According to PET-OMat-S (machine-learned potential), NdRh3C in Pm-3m (-0.75% biaxial strain in the (001) plane) has an average volume per atom of 15.0 Å³/atom.